Simulation summary

[ωB97M-V/SMD//B3LYP-D4] third transition state in the aqueous cleavage of the Ti-N bond of Ti(OH)3-NH2 (a cluster model of the oxidised surface of a nitride of Ti) by HCl, 3 further explicit waters, etchant at 1 mol/L, its parts already together, a path on which the metal first binds the new group; at this point: Ti-N breaks: Wiberg index of the scissile Ti–N bond to the leaving group = 0.06, IAO partial charge of the central Ti = 1.31 e, IAO atomic charge on the departing N atom = -0.85 e
[ωB97M-V/SMD//B3LYP-D4] second transition state in the aqueous cleavage of the Ti-N bond of Ti(OH)3-NH2 (a cluster model of the oxidised surface of a nitride of Ti) by HF2⁻, 3 further explicit waters, etchant at 1 mol/L, a path on which the metal first binds the new group; at this point: Ti-F forms: Wiberg index of the scissile Ti–N bond to the leaving group = 0.38, IAO partial charge of the central Ti = 1.40 e, IAO atomic charge on the departing N atom = -0.80 e, Wiberg bond index of the forming Ti–F bond = 0.04
[ωB97M-V/SMD//B3LYP-D4] the third transition state in the aqueous cleavage of the Ti-N bond of Ti(OOH)(OH)2-NHTi(OH)3 (a cluster model of titanium nitride in peroxide) by HF2⁻, 3 further explicit waters, etchant at 1 mol/L, a path on which the metal first binds the new group; at this point: Ti-N breaks: Wiberg index of the scissile Ti–N bond to the leaving group = 0.04, IAO partial charge of the central Ti = 1.47 e, IAO atomic charge on the departing N atom = -0.89 e
[ωB97M-V/SMD//B3LYP-D4] first transition state in the aqueous cleavage of the Ti-N bond of Ti(OH)3-NHTi(OH)3 (a cluster model of the oxidised surface of a nitride of Ti) by HF, 3 further explicit waters, etchant at 1 mol/L, a path on which the metal first binds the new group; at this point: Ti-F forms: Wiberg index of the scissile Ti–N bond to the leaving group = 0.42, IAO partial charge of the central Ti = 1.38 e, IAO atomic charge on the departing N atom = -0.93 e, Wiberg bond index of the forming Ti–F bond = 0.15
[ωB97M-V/SMD//B3LYP-D4] first transition state in the aqueous cleavage of the Ti-N bond of Ti(OH)3-NH2 (a cluster model of the oxidised surface of a nitride of Ti) by H2O2 (keeping its O-O bond), 3 further explicit waters, etchant at 1 mol/L, a path on which the metal first binds the new group; at this point: Ti-O forms: Wiberg index of the scissile Ti–N bond to the leaving group = 0.35, IAO partial charge of the central Ti = 1.39 e, IAO atomic charge on the departing N atom = -0.79 e, Wiberg bond index of the forming Ti–O bond = 0.04
[ωB97M-V/SMD//B3LYP-D4] second intermediate in the aqueous cleavage of the Ti-N bond of Ti(OH)3-NHTi(OH)3 (a cluster model of the oxidised surface of a nitride of Ti) by HO2⁻ (keeping its O-O bond), 3 further explicit waters, etchant at 1 mol/L, a path on which the metal first binds the new group; at this point: with the bond whole and a new group other than water on the metal: Wiberg index of the scissile Ti–N bond to the leaving group = 0.44, IAO partial charge of the central Ti = 1.38 e, IAO atomic charge on the departing N atom = -0.97 e